First-principles data

VW in Fd-3m | derived from r2SCAN, and from the RPA on the lowest face (on RPBE's orbitals, with r2SCAN's relaxation) | Gb/γ_s with b the interatomic spacing and γ_s from the RPA 4.8